{"compound": "perovskite-phase BaTiO3 with Y occupying 6 of the Ba sites and Al occupying 6 of the Ti sites in 8 formula units", "system": "one quasi-random cell, stress-free, space group Cc", "method": "r2SCAN+rVV10", "remark": "not checked against measurements", "mean bond length of Ba [Å]": 2.745, "shortest bond of Ba [Å]": 2.564, "effective coordination number of Ba": 10.9, "largest displacement of Ba from its ideal site [Å]": 0.06, "mean bond length of Y [Å]": 2.431, "shortest bond of Y [Å]": 2.257}